Computed values

Calculations on CsRbCl2 (Fm-3m) with r2SCAN+rVV10 yield a crystallographic density D_x of 3.77 g/cc, an energy relative to the most stable decomposition products of 13 meV atom⁻¹ and a cohesive energy per atom of 3.36 eV per atom.
With GGA-PBE, we obtain for NaCsSiAs2 (#67) a crystallographic density D_x of 3.53 g/cc, an energy relative to the most stable decomposition products of -17 meV atom⁻¹ and a cohesive energy per atom of 2.90 eV per atom.
With GGA-PBE, we obtain for ZnIr5Mg2B2 (#127) a crystallographic density D_x of 13.83 g/cc, an energy relative to the most stable decomposition products of -79 meV atom⁻¹, a cohesive energy per atom of 5.77 eV per atom and a DOS at the Fermi level of 0.36 per eV per atom.
Calculations on SnCsS3 (#2) with r2SCAN+rVV10 yield a crystallographic density D_x of 3.82 g/cc, an energy relative to the most stable decomposition products of -13 meV atom⁻¹ and a cohesive energy per atom of 3.57 eV per atom. Experimentally, it has a density of 3.78 g/cm³ (triclinic, single crystal, X-ray density).